Computed values

Calculations on the (001) surface plane of NaO₃Cl [P2₁3, cubic] (d_slab = 9.9 Å) with HISS yield a calculated electronic band gap of 7.75 eV.
With HSE06, we obtain for the (100) surface plane of CdRb₂Cl₂Br₂ [I4/mmm, tetragonal] (d_slab = 10.4 Å) a mean nearest-neighbor separation of 2.856 Å, a height difference between the highest and lowest nuclei in the film of 8.250 Å and a minimum interatomic distance of 2.582 Å.
Calculations on InSb₃S₆ [Cmc2₁, orthorhombic] with r2SCAN (remark: doubtful: it includes the strain energy of another functional's geometry) yield a ΔEf of -0.33 eV/atom.
With HSE06+D3, we obtain for a sheet of TeSe2 [C2] (1 layer) a calculated electronic band gap of 2.59 eV.
Calculations on a neutral In vacancy defect (site 1 of 2) in In₃Sc₂YN₆ [P4/mmm, tetragonal] (48-atom supercell, referenced to the pure elements) with r2SCAN yield an energy of formation of 5.10 eV.
Calculations on Zr₂Sc₆O [C2/m, monoclinic] with LDA (remark: doubtful: it includes the strain energy of another functional's geometry) yield a ΔEf of -0.70 eV/atom.
With PET-OMAD-S (machine-learned potential), we obtain for the (101) surface plane of Ru₅NbSi₄ [P4/mmm, tetragonal] (d_slab = 8.6 Å) an E_surf of 2.82 J m-2.
With PBEsol, we obtain for the (100) surface plane of MnPdCaGe₂ [I4̄m2, tetragonal] (d_slab = 8.3 Å) (remark: doubtful) a spin polarization near the Fermi level of 27.12 %.
With r2SCAN, we obtain for a neutral Ir-on-Sb antisite in BiIrSb [P1̄, triclinic] (36 atoms/cell) a calculated gap between the highest occupied and lowest unoccupied levels of 0.108 eV.
Calculations on the (001) surface plane of ordered Si₀.₅Ge₀.₅ [P4₁22, tetragonal] (hydrogen-terminated film, 4.2 Å thick) with HISS yield an ionization potential of 6.30 eV.
Calculations on Hf2TaNbO8 [Cmm2] with PBEsol yield an average DOS within approximately ±0.4 eV of the Fermi level of 0.536 states/eV per atom.
With WC, we obtain for Hf substituting for Zr in CrZrCN [R3m] (25% Hf) (remark: not the ground state) an average DOS within approximately ±0.4 eV of the Fermi level of 0.456 states/eV per atom, a spin polarization near the Fermi level of 55.42 %, a net magnetic moment of the simulation cell (spin only) of 9.655 μ_B and a maximum atom-resolved spin moment of 2.372 μ_B.
Calculations on Ir substituting for Ni in Ni3Si [Pm-3m] (1 in 24) with PBEsol yield a ΔE_sub of 0.53 eV.
With PBEsol, we obtain for a Ga atom occupying a Zn lattice site (site 1 of 4) in Zn₄BeS₅ [R3m, rhombohedral] (1 out of 12) (remark: doubtful: the moment doesn't fit the electron count, so bands are partly filled on this k-mesh) a net magnetic moment of the simulation cell (spin only) of 0.875 μ_B and a maximum atom-resolved spin moment of 0.209 μ_B.
With PBEsol, we obtain for the (110) surface plane of AlCoRuTi [F4̄3m, cubic] (d_slab = 6.3 Å) a work function φ of 4.58 eV.
With MACE-MPA-0 (machine-learned potential), we obtain for a neutral As vacancy defect (4-fold site) in Pt₂BaAs₂ [I4/mmm, tetragonal] (30-atom supercell, referenced to the pure elements) an energy of formation of 1.08 eV.
Calculations on a Se atom occupying a Si lattice site (11-fold site) in Al₂Fe₃Si₃ [P1̄, triclinic] (1 out of 12) with r2SCAN+rVV10 yield a calculated gap between the highest occupied and lowest unoccupied levels of 0.102 eV.
With r2SCAN, we obtain for Ga₃ZnIr₄Ca₂ [P4̄m2, tetragonal] an average DOS within approximately ±0.4 eV of the Fermi level of 0.360 states/eV per atom.
With PBEsol, we obtain for F substituting for O in RbAgO2 [Pmmm] (1 in 16) a net magnetic moment of the simulation cell (spin only) of 1 μ_B and a maximum atom-resolved spin moment of 0.175 μ_B.
With OFR2, we obtain for Hf substituting for Zr (next to 4 Mg and 8 Zr) in MgZr4Zn [P4/mmm] (1 in 16) an average DOS within approximately ±0.4 eV of the Fermi level of 0.956 states/eV per atom.
Calculations on the (110) surface plane of In₃HfSc₂ [P4/mmm, tetragonal] (d_slab = 6.7 Å) with HSE06 (remark: doubtful: it includes the strain energy of another functional's geometry) yield an E_surf of 1.15 J m-2.
Calculations on a film, in (100) orientation, of MoW₂Nb₂Ta (about 10 Å thick, orientation given in the ordered crystal's axes, with titanium in place of the outermost molybdenum) with r2SCAN yield an average DOS within approximately ±0.2 eV of the Fermi level of 0.946 states/eV per atom.
Calculations on a neutral F interstitial defect in KMnCl₃ (potassium manganese chloride) [P2₁/m, monoclinic] (30-atom supercell, referenced to the pure elements) with HSE06 (remark: not the ground state; doubtful: it includes the strain energy of another functional's geometry) yield an energy of formation of -1.90 eV.
With r2SCAN, we obtain for the (010) surface plane of Ba₆PN₂ [C2/m, monoclinic] (d_slab = 4.1 Å) a work function φ of 1.84 eV.